Computed values

Cr–Tl pair (neutral atoms, isolated), lowest electronic state found, head-on collision, by centre-of-mass energy by scalar-relativistic Hartree-Fock (remark: not checked against measurements; lacks spin-orbit coupling, which matters here) -> r_min at 1 eV 2.335 Å, r_min at 3 eV 2.083 Å, r_min at 10 eV 1.772 Å, r_min at 30 eV 1.477 Å, r_min at 100 eV 1.159 Å
gas-phase dissociation Si2⁻ → Si⁻ + Si, parent molecule: disilicon by ωB97M-V//ωB97X-D3(BJ) (remark: not checked against measurements) -> 0 K dissociation energy 3.94 eV
amorphous Si2N2O with 1.7 × 10¹⁴ NH2/cm², 3.4 × 10¹⁴ OH/cm² and 3.4 × 10¹⁴ NH/cm², etch step (*N)(*O)2Si(NH2) + HF(g) + H2O(g) → (*N)(*O)2SiF + H2O(g) + NH3(g) (HF replacing NH2, with H2O as the proton's relay), at the Si that starts bonded to O at 1.63, O at 1.64, N at 1.71 and N at 1.72 Å, whose 1.71 Å bond breaks, 1.18 nm² cell by transition-state theory on r2SCAN+rVV10 (remark: this method missed its lab check on barriers; its edge-sharing tetrahedra may be unusually reactive; one patch of a glass that a learned potential made; one site of one small amorphous model; the products lie above the transition state; the surface is metastable, as it has a lower form) -> log10(k/s⁻¹) for barrier crossing from the adsorbed state at 25 °C 5.3, log10(k/s⁻¹) for barrier crossing from the adsorbed state at 250 °C 8.2, log10(k/s⁻¹) for barrier crossing from the adsorbed state at 600 °C 9.6
monoclinic (P21/c) Hf0.5Zr0.5O2 with Ge on 6.25% of the cation sites, clamped to the polar phase's (001) plane at -2% biaxial strain, in its own lowest orientation, one quasi-random Hf15Zr15Ge2O64 cell by LDA (remark: not checked against measurements) -> average low-frequency dielectric constant at constant strain 17.9, static permittivity normal to the film at fixed strain, with its long axis along the film's normal and its twofold axis in the film's plane 15.2, average high-frequency dielectric constant ε∞ 5.16, smallest principal component of the clamped static dielectric tensor 15.0, second-largest principal static permittivity at constant strain 18.9, largest principal static dielectric constant at fixed strain 19.9
acac* + NH3* → Hacac* + NH2* on Cu(111), Hacac: acetylacetone (enol), acac: acetylacetonate by RPBE//rev-vdW-DF2 (remark: a lower minimum lies just before the saddle) -> activation barrier with respect to the separately adsorbed reactants 0.72 eV
a-SiO2 with an OH site density of 4.1 sites/nm², diethyl disulfide adsorbed, 1.45 nm² cell, gas at 10 Pa by transition-state theory on rev-vdW-DF2//r2SCAN+rVV10 (remark: not checked against measurements; one patch of a glass that a learned potential made; the slab has a lower form) -> log10 of the equilibrium fractional coverage of the molecular (non-dissociated) precursor state at 250 °C, ignoring its reactions -4.0
clean GaN(000-1)-2×2 with Ga adatoms, neutral Al atom on Ga's site, 1.05 nm² cell by r2SCAN+rVV10 -> Bader charge of the Al atom (in an adatom's place) 2.33 e, Bader charge of the Al atom (in the second atomic layer) 2.49 e, Bader charge of the Al atom (in the fourth atomic layer) 2.50 e, Bader charge of the Al atom (in the sixth atomic layer) 2.50 e
atomic Br adsorbed on Si-terminated C54-TiSi2(111) by RPBE//rev-vdW-DF2 (remark: the same calculation in rev-vdW-DF2 missed its lab check) -> adsorption energy, with more negative values meaning stronger binding -2.41 eV, formation energy relative to HBr(g) and H2(g) -0.82 eV
nitrogen-substituted ZrO2 in the antipolar orthorhombic Pbca structure (3.12% of anion sites substituted, compensating vacancies on 1.56% of oxygen sites), stress-free, Zr32O61N2 cell by r2SCAN+rVV10 (remark: not checked against measurements) -> total energy relative to the ferroelectric orthorhombic phase (Pca21) -10.5 meV per formula unit
ZrCl4 adsorbed on bare bixbyite In2O3(111), coverage 0.56 per nm², intact by r2SCAN+rVV10 (remark: partly dissociated, with a bond stretched by over 18%; at best metastable, as a reacted form is lower in r2SCAN+rVV10) -> shortest bond from adsorbate Cl to surface In 2.65 Å, shortest bond from adsorbate Zr to surface O 1.97 Å, maximum change in Zr–Cl bond length upon adsorption 0.598 Å
COH(a) → CO(a) + H(a) on NiSi(111)-Ni/Si by optB88-vdW//rev-vdW-DF2 (remark: the same calculation in rev-vdW-DF2 missed its lab check) -> intrinsic activation energy of the surface step, from the adsorbed reactant 0.49 eV
sapphire (alumina), vacancy–H defect pair (Vac_Al–H_i), charge 0, spin 1, about C1 symmetry, nucleus: O with 4 Al at 1.87 to 2.01 Å, 2.5 Å from the atom with the most spin by DD-PBE0 on HSE06 geometries (remark: the ground state is unsure) -> a_iso(¹⁷O) -8.72 MHz, ¹⁷O dipolar hyperfine coupling T (A∥ = a_iso + 2T) -7.96 MHz, spin density integrated over the atom's Voronoi cell 0.087 electrons
amorphous indium zinc oxide with an atomic In:Zn ratio of 2:1, O atom (bonded to 3 In; 3.10 Å from the defect) at interstitial H (charge -1; as H on metal; nearest metals In at 1.9 Å, In at 2.1 Å, In at 3.6 Å, In at 3.7 Å and In at 3.8 Å) by r²SCAN (remark: such values missed their lab check; a learned potential made the glass; usually not the lowest form at this charge) -> NQCC C_Q for ¹⁷O 3.83 MHz, quadrupole asymmetry parameter η 0.42
the aqueous oxidation of the Si-Si bond of Si(BH3⁻)(SiH3)(OH)-SiH3 (a cluster model of silicon with boron) by peracetic acid, 3 further explicit waters, etchant at 1 mol/L, one-step oxidation by ωB97M-V/SMD//B3LYP-D4 (remark: this method missed its lab check) -> ΔG of the reactant complex vs. separated reactants (25 °C) 15.1 kJ/mol, Gibbs energy of the transition state relative to the separated reactants (2 Si-O bonds form, Si-Si breaks, O-O breaks and 5 H transfers, 25 °C) 109.5 kJ/mol, ΔG of the product complex vs. separated reactants (25 °C) -510.9 kJ/mol
gallium nitride, Mg–Sc defect pair (Mg_Ga–Sc_Ga), charge -1, Cs symmetry, local vibrational mode: the 2nd highest of 3, in a phonon gap by HSE06 at r2SCAN's lattice (remark: its lab check passed, but had no case like this) -> mode frequency (harmonic) 374 cm-1
a-InGaZnO4 model prepared by cooling at 3 K/ps, O atom (neighbours Ga at 1.83 Å (which has 5 O), Zn at 2.03 Å (4 O), In at 2.14 Å (6 O), In at 2.25 Å (5 O); 3.19 Å from the defect) at an O vacancy (charge 0; the missing O was bonded to 2 In and 1 Ga; nearest metals Ga at 1.6 Å, In at 1.8 Å, In at 2.4 Å, Ga at 3.3 Å and Zn at 3.4 Å), 1 eV broadening, energy scale calibrated to ZnO's measured peak by r2SCAN with a full core hole (remark: not checked against measurements; a learned potential made the glass) -> maximum cross-section σ_max of the 1st of 2 O K-edge absorption peaks 1.22 Mb, σ_peak (O K-edge, 2nd of 2 peaks) 0.70 Mb
H-terminated Si(111) (one H per surface Si atom), etch step (*Si)SiH(OH)2 + HF(g) → *SiH + SiHF(OH)2(g) (HF breaking the last Si-Si back bond), 1.15 nm² cell by HSE06-D3(BJ)//r2SCAN+rVV10 (remark: not checked against measurements) -> binding energy of the reactant to the surface (negative if bound) -0.44 eV, relative energy of the separated products (separated reactants = 0) -1.12 eV, E(adsorbed products) − E(separated reactants) -1.40 eV, desorption energy E_des of the volatile product 0.28 eV
loss of a neutral O atom from gaseous AuO⁻ to give Au⁻ by ωB97M-V//ωB97X-D3(BJ) (remark: not checked against measurements; unsure, as CCSD(T) disagrees; includes a large, rough spin-orbit shift; may be wrong, to judge by measurements) -> 0 K dissociation energy 2.36 eV
Na/Y co-substituted wurtzite ZnO with cation-site fractions of 8.33% Na and 8.33% Y, stress-free, one quasi-random Zn40Na4Y4O48 cell by GGA-PBEsol (remark: not checked against measurements) -> κ⊥ (static, perpendicular to c, fixed strain) 9.94, static dielectric constant along c at fixed strain 12.26
coherently strained Al on Ir(100), 3 monolayers by r2SCAN+rVV10 -> surface work function 4.35 eV, shortest adlayer–Ir(substrate) interatomic distance, first adlayer 2.58 Å, first-layer Bader charge per atom 1.52 e, abs(μ_spin) per atom (Hirshfeld, top layer) 0.00 μ_B
CH2C(C)CH adsorbed on Ru(0001) precovered with 3.9 CN per nm², 1.02 nm² cell by rev-vdW-DF2 -> adsorbate net charge from Bader charge analysis -0.69 e, Δφ on adsorption -0.24 eV, highest unscaled harmonic adsorbate frequency ω_max 3145 cm-1
gaseous Mo(CO)5(PF3), name: pentacarbonyl(trifluorophosphine)molybdenum by binary-encounter-Bethe (BEB) theory on Hartree-Fock orbitals with an ωB97M-V threshold (remark: not checked against measurements; its ionization threshold is unsure; Hartree-Fock's electronic state may differ from DFT's) -> total ionization cross section at an incident electron energy of 70 eV 21.1 Å², total ionization cross section at an incident electron energy of 100 eV 21.9 Å², total ionization cross section at an incident electron energy of 200 eV 19.1 Å², total ionization cross section at an incident electron energy of 500 eV 12.1 Å², total ionization cross section at an incident electron energy of 1000 eV 7.59 Å²
the reaction CHNH* → CNH* + H* on W(110) by RPBE//rev-vdW-DF2 (remark: not checked against measurements) -> reaction energy with each species adsorbed separately 0.01 eV
CH2C(O)CHC(CH)O* + O* → CH2C(O)CHC(C)O* + OH* on Rh(211) by RPBE//rev-vdW-DF2 (remark: not checked against measurements) -> reaction energy with each species adsorbed separately -0.46 eV
C2H2* + O* → CHC* + OH* on Ir(211) by harmonic transition-state theory on optB88-vdW//rev-vdW-DF2 (remark: the same calculation in rev-vdW-DF2 missed its lab check on barriers) -> lg(kf/s⁻¹) at 200 °C, site-normalised, unit coverages -6.3, lg(kf/s⁻¹) at 300 °C, site-normalised, unit coverages -2.9, lg(kf/s⁻¹) at 400 °C, site-normalised, unit coverages -0.4, log10 of the reverse rate constant in s⁻¹ at 300 °C, per site at unit coverages -3.6
threefold-coordinated Si with two O and one Si neighbours and an unpaired dangling bond, near the SiO2/Si(110) interface, 1.4 Å into the amorphous SiO2 from interface 1 by r²SCAN (remark: one site in one model; the same calculation in HSE06 missed its lab check) -> defect level (+1/0) above EV of silicon 0.29 eV
first intermediate in the aqueous cleavage of the B-O bond of B(OH)2-OSi(OH)3 (a cluster model of borosilicate glass) by H3PO4, 2 further explicit waters, etchant at 1 mol/L, associative path; at this point: adduct by B3LYP-D4/C-PCM -> B–O_LG distance (LG: leaving group) 1.459 Å
amorphous Si3N4 with 4.3 NH2 and 4.3 NH per nm², reaction N-H* + SiMe3(NMe2) → N-SiMe3* + HNMe2 (SiMe3(NMe2) = (dimethylamino)trimethylsilane), 1.16 nm² cell, gas at 10 Pa by transition-state theory on rev-vdW-DF2//r2SCAN+rVV10 (remark: not checked against measurements; its edge-sharing tetrahedra may be unusually reactive; one patch of a glass that a learned potential made; the slab has a lower form) -> kB T² d ln k_des/dT for the gaseous product at 250 °C 0.34 eV, log10 of the rate coefficient for desorption of the gaseous product in s⁻¹ at 250 °C 12.8
surface reaction NH3_ads + I_ads → NH2_ads + HI_ads on Si-terminated TaSi2(10-12) by harmonic transition-state theory on rev-vdW-DF2 (remark: this method missed its lab check on barriers) -> log10 of the reverse rate constant in s⁻¹ at 300 °C, per site at unit coverages 7.5
aqueous conversion of [Ni(CH2N5)(OH)(H2O)4] (octahedral, triplet, ligand bound by 1 ring N) to [Ni(CH2N5)(OH)(H2O)3] (trigonal bipyramidal, triplet, ligand bound by 1 ring N), balanced by liquid water; ligand, in any protonation state: 5-aminotetrazolate by ωB97M-V/SMD//B3LYP-D4 with no outer waters (remark: not checked against measurements) -> standard Gibbs free energy change at 25 °C 11.9 kJ/mol
an O vacancy with 2 N in place of 2 O beside it near the interface of amorphous Al2O3 on amorphous InGaZnO4, 5.1 Å into the amorphous Al2O3 from interface 1 by HSE (remark: one site in one model) -> total spin magnetisation in charge state +3 1 μ_B, Hirshfeld spin population of the most spin-polarized atom, N, charge state +3 0.67 μ_B
La2Ir7 (R-3m), r2SCAN structure by r²SCAN -> ballistic conductance per unit area across the (0001) plane 0.377 ×10¹⁵ S/m², ballistic conductance per unit area across the (10-10) plane 0.495 ×10¹⁵ S/m², ballistic conductance per unit area across the (11-20) plane 0.506 ×10¹⁵ S/m², ballistic conductance per unit area across the (10-11) plane 0.495 ×10¹⁵ S/m²